HSE predicts that the SnCsS₃(110) surface (P-1, no. 2) (film thickness 14.4 Å) has an electron affinity of 2.84 eV. r2SCAN+D3(BJ) gives a sheet of Hf3Ti2S5Se5 (Cm) (1 layer) an electron affinity of 5.49 eV. sX-LDA gives the ScRbGeBr₆(11-20) surface (P312, no. 149) (film thickness 7.0 Å) an electron affinity of 3.44 eV. GGA-PBEsol gives the AgRbO₂(100) surface (Cmcm, no. 63) (film thickness 9.3 Å) an electron affinity of 3.09 eV. HISS gives a 2D form of CrInS₃ an electron affinity of 4.69 eV. r²SCAN predicts that the SrLi₂GeS₄(100) surface (I-42m, no. 121) (film thickness 16.3 Å) has an electron affinity of 4.13 eV. GGA-PBEsol gives the (11-20) surface of MgCdHg2Te4 (R3m) (6.9 Å film) an electron affinity of 3.90 eV. HSE gives the PtCaH₄(100) surface (Immm, no. 71) (film thickness 5.8 Å) an electron affinity of 3.19 eV.